Simulation summary

| Formula | System | Functional | Remark | Result |
|---|---|---|---|---|
| amorphous InGaZnO4 (cooled at 270 K/ps) | O atom (neighbours Ga at 1.86 Å (which has 4 O), Ga at 1.90 Å (4 O), Zn at 2.10 Å (4 O)), defect-free, quenched sample 8, 1 eV broadening, energy scale calibrated to ZnO's measured peak | r²SCAN with half a core hole | not checked against measurements; a learned potential made the glass | O K-edge XAS peak cross-section (1st of 2 peaks) 0.98 Mb; peak absorption cross section at the oxygen K edge (2nd peak out of 2) 1.39 Mb |
| amorphous gallium zinc oxide with an atomic Ga:Zn ratio of 1:1 | O atom (neighbours Ga at 1.79 Å (which has 4 O), Zn at 1.94 Å (5 O), Zn at 1.95 Å (4 O)), sample 2, generated by quenching, no defect introduced, smeared by 1 eV, energy axis anchored to the peak position measured for ZnO | LAK with a full core hole on r²SCAN geometries | not checked against measurements; a learned potential made the glass | O K-edge XAS peak cross-section (1st of 3 peaks) 1.12 Mb; peak absorption cross section at the oxygen K edge (2nd peak out of 3) 0.84 Mb; σ_abs at the 3rd of 3 O K-edge peaks 0.39 Mb |